Simulation summary

formula	case	method	remark	result
H interstitial in amorphous Ga-Zn-O (Ga:Zn = 5:1)	sample #1, 174 atoms	DD-PBE0 + transition-state theory with r2SCAN prefactors	a learned potential made the glass; the activation energy is too high, to judge by measurements	log10 of the defect's diffusivity in cm²/s (charge +1, at 100 °C) -20.5; log10 of the defect's diffusivity in cm²/s (charge +1, at 200 °C) -16.5; log10 of the defect's diffusivity in cm²/s (charge +1, at 300 °C) -13.8; log10 of the defect's diffusivity in cm²/s (charge +1, at 400 °C) -12.0
H interstitial in 2:3:1 (In:Ga:Zn) amorphous In-Ga-Zn oxide	sample #3, 174 atoms	r2SCAN + transition-state theory	a learned potential made the glass; the activation energy is too high, to judge by measurements	log10 of the defect's diffusivity in cm²/s (charge +1, at 100 °C) -16.2; log10 of the defect's diffusivity in cm²/s (charge +1, at 200 °C) -13.3; log10 of the defect's diffusivity in cm²/s (charge +1, at 300 °C) -11.3; log10 of the defect's diffusivity in cm²/s (charge +1, at 400 °C) -10.0
V_O defect in amorphous In-Ga-Zn oxide, In/Ga/Zn = 4/2/3	sample #6, 168 atoms	HISS + transition-state theory with r2SCAN prefactors	a learned potential made the glass; not checked against measurements; corrected for the glass's own relaxation	log10 of the defect's diffusivity in cm²/s (at 100 °C, Fermi level at the conduction band minimum, with trapping at charge 0) -20.2; log10 of the defect's diffusivity in cm²/s (at 200 °C, Fermi level at the conduction band minimum, with trapping at charge 0) -16.0; log10 of the defect's diffusivity in cm²/s (at 300 °C, Fermi level at the conduction band minimum, with trapping at charge 0) -13.3; log10 of the defect's diffusivity in cm²/s (at 400 °C, Fermi level at the conduction band minimum, with trapping at charge 0) -11.4
interstitial H in amorphous InGaZnO4 of low density (5.24 g/cm³)	168-atom sample no. 6	HSE06 + transition-state theory with r2SCAN prefactors	a learned potential made the glass; the activation energy is too high, to judge by measurements	log10 of the defect's diffusivity in cm²/s (charge +1, at 100 °C) -20.9; log10 of the defect's diffusivity in cm²/s (charge +1, at 200 °C) -16.8; log10 of the defect's diffusivity in cm²/s (charge +1, at 300 °C) -14.1; log10 of the defect's diffusivity in cm²/s (charge +1, at 400 °C) -12.3
V_O defect in amorphous In-Ga-Zn oxide, In/Ga/Zn = 2/1/3	sample #1, 162 atoms	DD-PBE0 + transition-state theory with r2SCAN prefactors	a learned potential made the glass; not checked against measurements; corrected for the glass's own relaxation	log10 of the defect's diffusivity in cm²/s (charge +2, at 100 °C) -25.6; log10 of the defect's diffusivity in cm²/s (charge +2, at 200 °C) -20.6; log10 of the defect's diffusivity in cm²/s (charge +2, at 300 °C) -17.3; log10 of the defect's diffusivity in cm²/s (charge +2, at 400 °C) -15.0
interstitial H in amorphous In-Ga-Zn oxide (In:Ga:Zn = 1:4:1)	174-atom sample no. 1	DD-PBE0 + transition-state theory with r2SCAN prefactors	a learned potential made the glass; the activation energy is too high, to judge by measurements	log10 of the defect's diffusivity in cm²/s (charge +1, at 100 °C) -17.8; log10 of the defect's diffusivity in cm²/s (charge +1, at 200 °C) -14.2; log10 of the defect's diffusivity in cm²/s (charge +1, at 300 °C) -12.0; log10 of the defect's diffusivity in cm²/s (charge +1, at 400 °C) -10.5
V_O defect in amorphous In-Ga-Zn oxide, In/Ga/Zn = 5/1/6	sample #2, 162 atoms	DD-PBE0 + transition-state theory with r2SCAN prefactors	a learned potential made the glass; not checked against measurements; corrected for the glass's own relaxation	log10 of the defect's diffusivity in cm²/s (charge +2, at 100 °C) -20.9; log10 of the defect's diffusivity in cm²/s (charge +2, at 200 °C) -16.5; log10 of the defect's diffusivity in cm²/s (charge +2, at 300 °C) -13.6; log10 of the defect's diffusivity in cm²/s (charge +2, at 400 °C) -11.6
H interstitial in amorphous Ga-Zn-O (Ga:Zn = 1:5)	sample #2, 150 atoms	HSE06 (relaxed in HSE06) + transition-state theory with r2SCAN prefactors	a learned potential made the glass; the activation energy is too high, to judge by measurements	log10 of the defect's diffusivity in cm²/s (at 100 °C, Fermi level at the conduction band minimum, with trapping at charge -1) -18.3; log10 of the defect's diffusivity in cm²/s (at 200 °C, Fermi level at the conduction band minimum, with trapping at charge -1) -14.7; log10 of the defect's diffusivity in cm²/s (at 300 °C, Fermi level at the conduction band minimum, with trapping at charge -1) -12.4; log10 of the defect's diffusivity in cm²/s (at 400 °C, Fermi level at the conduction band minimum, with trapping at charge -1) -10.7
H interstitial in amorphous Ga-Zn-O (Ga:Zn = 1:2)	sample #1, 156 atoms	HISS + transition-state theory with r2SCAN prefactors	a learned potential made the glass; the activation energy is too high, to judge by measurements	log10 of the defect's diffusivity in cm²/s (charge +1, at 100 °C) -18.8; log10 of the defect's diffusivity in cm²/s (charge +1, at 200 °C) -15.3; log10 of the defect's diffusivity in cm²/s (charge +1, at 300 °C) -12.9; log10 of the defect's diffusivity in cm²/s (charge +1, at 400 °C) -11.3
V_O defect in amorphous In-Ga-Zn oxide, In/Ga/Zn = 1/2/1	sample #7, 171 atoms	r2SCAN + transition-state theory	a learned potential made the glass; not checked against measurements	log10 of the defect's diffusivity in cm²/s (at 100 °C, Fermi level at the conduction band minimum, with trapping at charge 0) -25.3; log10 of the defect's diffusivity in cm²/s (at 200 °C, Fermi level at the conduction band minimum, with trapping at charge 0) -20.3; log10 of the defect's diffusivity in cm²/s (at 300 °C, Fermi level at the conduction band minimum, with trapping at charge 0) -17.0; log10 of the defect's diffusivity in cm²/s (at 400 °C, Fermi level at the conduction band minimum, with trapping at charge 0) -14.8
an O vacancy in amorphous In-Ga oxide (In:Ga = 2:1)	180-atom sample no. 2	HSE06 + transition-state theory with r2SCAN prefactors	a learned potential made the glass; not checked against measurements; the highest saddle's energy is only estimated	log10 of the defect's diffusivity in cm²/s (charge +2, at 100 °C) -18.2; log10 of the defect's diffusivity in cm²/s (charge +2, at 200 °C) -14.6; log10 of the defect's diffusivity in cm²/s (charge +2, at 300 °C) -12.3; log10 of the defect's diffusivity in cm²/s (charge +2, at 400 °C) -10.6
V_O in a-Ga2O3	sample #4, 180 atoms	DD-PBE0 + transition-state theory with r2SCAN prefactors	a learned potential made the glass; not checked against measurements; corrected for the glass's own relaxation; a lower path may be missing	log10 of the defect's diffusivity in cm²/s (charge +2, at 100 °C) -23.7; log10 of the defect's diffusivity in cm²/s (charge +2, at 200 °C) -18.8; log10 of the defect's diffusivity in cm²/s (charge +2, at 300 °C) -15.6; log10 of the defect's diffusivity in cm²/s (charge +2, at 400 °C) -13.3
interstitial H in amorphous In-Ga-Zn oxide (In:Ga:Zn = 3:1:2)	168-atom sample no. 3	HISS + transition-state theory with r2SCAN prefactors	a learned potential made the glass; the activation energy is too high, to judge by measurements; corrected for the glass's own relaxation	log10 of the defect's diffusivity in cm²/s (charge +1, at 100 °C) -20.6; log10 of the defect's diffusivity in cm²/s (charge +1, at 200 °C) -16.6; log10 of the defect's diffusivity in cm²/s (charge +1, at 300 °C) -13.9; log10 of the defect's diffusivity in cm²/s (charge +1, at 400 °C) -12.0
oxygen vacancy in amorphous In–Ga–O (In:Ga = 3:1)	sample #3, 180 atoms	r2SCAN + transition-state theory	a learned potential made the glass; not checked against measurements	log10 of the defect's diffusivity in cm²/s (charge +2, at 100 °C) -18.7; log10 of the defect's diffusivity in cm²/s (charge +2, at 200 °C) -14.9; log10 of the defect's diffusivity in cm²/s (charge +2, at 300 °C) -12.5; log10 of the defect's diffusivity in cm²/s (charge +2, at 400 °C) -10.8
an O vacancy in amorphous Ga-Zn oxide (Ga:Zn = 1:1)	162-atom sample no. 8	DD-PBE0 + transition-state theory with r2SCAN prefactors	a learned potential made the glass; not checked against measurements	log10 of the defect's diffusivity in cm²/s (at 100 °C, Fermi level at the conduction band minimum, with trapping at charge 0) -40.5; log10 of the defect's diffusivity in cm²/s (at 200 °C, Fermi level at the conduction band minimum, with trapping at charge 0) -31.8; log10 of the defect's diffusivity in cm²/s (at 300 °C, Fermi level at the conduction band minimum, with trapping at charge 0) -26.1; log10 of the defect's diffusivity in cm²/s (at 400 °C, Fermi level at the conduction band minimum, with trapping at charge 0) -22.2